Formula, Case, Method, Remark, Result
loss of the acac ligand from Al(acac)I2* yielding AlI2* + acac* on the Al/Co termination of CoAl(110), acac: acetylacetonate, harmonic transition-state theory on rev-vdW-DF2, "this method missed its lab check on barriers; the program warned about an electronic state; the barrier may be far too high, as the path may not begin at the reactant's lowest pose", log10 of the reaction probability per incident gas molecule at 300 °C 0.0
surface reaction O2(ad) → 2 O(ad) on Ir(111) with coadsorbed acetylacetonate (acac) at 1.9 nm⁻², "1.61 nm² cell, acac: acetylacetonate", harmonic transition-state theory on RPBE//rev-vdW-DF2, "the barrier may be too high, as the path starts above the reactants' lowest state; any barrier to entering the layer is left out", "log10 of the reactive sticking probability at 300 °C, assuming no blocking by the layer 0.0"
HCOOH* → COOH* + H* on Mo(110) precovered with 7.1 F/nm², lateral cell area: 1.12 nm², harmonic transition-state theory on rev-vdW-DF2, "this method missed its lab check on clean surfaces' barriers; the barrier may be too high, as the path starts above the reactants' lowest state; the layer rearranges into a higher form than its reference, and a lower one may exist; any barrier to entering the layer is left out", "log10 of the reactive sticking probability at 300 °C, assuming no blocking by the layer 0.0"
Si3H8(ads) → SiH3SiHSiH3(ads) + H(ads) on Si-terminated IrSi(011) (axes b < a < c), -, harmonic transition-state theory on r²SCAN+rVV10//rev-vdW-DF2, the same calculation in rev-vdW-DF2 missed its lab check on barriers; it probably has a faster way to split; no saddle was found on the path, log10 of the reaction probability per incident gas molecule at 300 °C 0.0
decomposition of SiHCl3* to SiCl3* + H* over silicon-terminated tetragonal MoSi2(112) with preadsorbed oxygen (12.1 atoms/nm²), lateral cell area: 1.24 nm², harmonic transition-state theory on rev-vdW-DF2, "this method missed its lab check on clean surfaces' barriers; the layer has a lower arrangement that the search missed; the surface itself rearranges; may include a further rebuilding of the surface; only an estimate, as no saddle converged", "log10 of the reactive sticking probability at 300 °C, assuming no blocking by the layer -8.1"
reaction Rh(cod)(Cp)* → Rh(cyclo[CCHCHCHCH])(cod)* + H* on Rh(111) precovered with 5.7 NH per nm², "1.57 nm² cell, cod: 1,5-cyclooctadiene", harmonic transition-state theory on RPBE//rev-vdW-DF2, "any barrier to entering the layer is left out; may be too fast, as any rise to the separated fragments isn't counted", "log10 of the reactive sticking probability at 300 °C, assuming no blocking by the layer -19.8"
the reaction Cu(hfac)(vtms)* → Cu(vtms)* + hfac* on Al-terminated θ-CuAl2(001) precovered with 15.9 Al per nm², "1.83 nm² cell, hfac: hexafluoroacetylacetonate, vtms: vinyltrimethylsilane, SiC5H12", harmonic transition-state theory on rev-vdW-DF2, "this method missed its lab check on clean surfaces' barriers; the saddle has no imaginary mode on a rigid slab; the surface itself rearranges; may be too fast, as any rise to the separated fragments isn't counted", log10 of the reaction probability per incident gas molecule at 300 °C 0.0
the reaction Ru(cymene)(chd)* → Ru(cyclo[C(CH(CH3)2)CHCHC(CH2)CHCH])(chd)* + H* on Ru(0001) precovered with 3.8 NH per nm², "1.59 nm² cell, chd: 1,3-cyclohexadiene, cymene: p-cymene", harmonic transition-state theory on r²SCAN+rVV10//rev-vdW-DF2, "the same calculation in rev-vdW-DF2 missed its lab check on clean surfaces' barriers; any barrier to entering the layer is left out; may be too fast, as any rise to the separated fragments isn't counted", "log10 of the reactive sticking probability at 300 °C, assuming no blocking by the layer 0.0"
reaction AlH3(N(CH3)3)* → AlH2(N(CH3)3)* + H* on Al/Ni-terminated NiAl(110) precovered with 22.4 Ni per nm², lateral cell area: 0.94 nm², harmonic transition-state theory on r²SCAN+rVV10//rev-vdW-DF2, "the same calculation in rev-vdW-DF2 missed its lab check on clean surfaces' barriers; may include the slab's own magnetism; may be too fast, as any rise to the separated fragments isn't counted", log10 of the reaction probability per incident gas molecule at 300 °C 0.0
bond scission in SiH3N(CH3)2* yielding SiH2N(CH3)2* + H* on Si-terminated CoSi2(111) after adsorption of an additional 16.1 Si atoms nm⁻², lateral cell area: 1.12 nm², harmonic transition-state theory on RPBE//rev-vdW-DF2, "may be too fast, as any rise to the separated fragments isn't counted", log10 of the reaction probability per incident gas molecule at 300 °C -13.3
the reaction AlHCl2* → AlHCl* + Cl* on Al/Ir-terminated IrAl(110), -, harmonic transition-state theory on optB88-vdW//rev-vdW-DF2, the same calculation in rev-vdW-DF2 missed its lab check on barriers, log10 of the reaction probability per incident gas molecule at 300 °C 0.0
*AlFI2 → *AlI2 + *F on the Al/Rh-terminated RhAl(110) facet, -, harmonic transition-state theory on RPBE//rev-vdW-DF2, "only an estimate, as no saddle converged", log10 of the reaction probability per incident gas molecule at 300 °C 0.0
"TiSi2(111) surface reaction SiH2Cl2* → SiHCl2* + H* (C54 structure, Si-terminated slab, 10.3 at./nm² of preadsorbed Cl)", lateral cell area: 1.36 nm², harmonic transition-state theory on r²SCAN+rVV10//rev-vdW-DF2, "the same calculation in rev-vdW-DF2 missed its lab check on clean surfaces' barriers; the layer has a lower arrangement that the search missed; the surface itself rearranges; counts from the reactant's rearranged layer; the top may be too high, as its layer is in a higher form than the reactant's; may include a further rebuilding of the surface", "log10 of the reactive sticking probability at 300 °C, assuming no blocking by the layer -15.2"